Q: What does DD-r2SCAN give for a sodium–boron defect pair (Na<sub>Mg</sub>–B<sub>Mg</sub>) in magnesia (MgO) (charge-state-specific ground-state geometry) (remark: the supercell may bias an open shell's anisotropy; not checked against measurements)?
A: The slope of the formation energy with tensile biaxial strain in the (001) plane (charge +1, Fermi level at the valence band top, minimum over orientations) is -161 meV/%, the slope of the formation energy with tensile biaxial strain in the (001) plane (charge +1, Fermi level at the valence band top, maximum over orientations) is -113 meV/%, the slope of the formation energy with tensile strain under uniaxial stress along [110] (charge +1, Fermi level at the valence band top, minimum over orientations) is -95 meV/% and the slope of the formation energy with tensile strain under uniaxial stress along [110] (charge +1, Fermi level at the valence band top, maximum over orientations) is -25 meV/%.

Q: What does RPBE//rev-vdW-DF2 give for the reaction MoBr4(g) + 3/2 Si2H6(g) → MoSi2(s) + SiBr4(g) + 9/2 H2(g) (remark: this method missed its lab check, putting depositions too far uphill)?
A: The electronic reaction energy is -3.17 eV, the reaction free energy with each gas at 1 bar (200 °C) is -4.42 eV, the reaction free energy with each gas at 1 bar (300 °C) is -4.65 eV and the reaction free energy with each gas at 1 bar (400 °C) is -4.88 eV.

Q: What does RPBE//rev-vdW-DF2 give for the reaction Rh(CH2CHCH2)(CO)2* + H* → Rh(CO)2* + CH3CHCH2* on Rh(111) precovered with 9.9 H per nm² (1.01 nm² cell) (remark: the saddle has no imaginary mode on a rigid slab; the barrier may be too low, as DFT didn't follow the whole path; DFT didn't follow the whole path; the saddle is mainly another motion than the bond's breaking)?
A: The activation barrier from the separately adsorbed reactants is 1.48 eV.

Task: estimate the binary-encounter-Bethe (BEB) theory on G0W0 levels//ωB97X-D3(BJ) result for gaseous Ir(C5Me5) (name: (pentamethylcyclopentadienyl)iridium) (remark: not checked against measurements; a ground state's spin is unsure).
Answer: electron-impact ionization rate coefficient (Maxwellian electrons, kT = 2 eV) 3.8e-15 m³/s, electron-impact ionization rate coefficient (Maxwellian electrons, kT = 3 eV) 1.7e-14 m³/s, electron-impact ionization rate coefficient (Maxwellian electrons, kT = 5 eV) 7.6e-14 m³/s and electron-impact ionization rate coefficient (Maxwellian electrons, kT = 10 eV) 3.1e-13 m³/s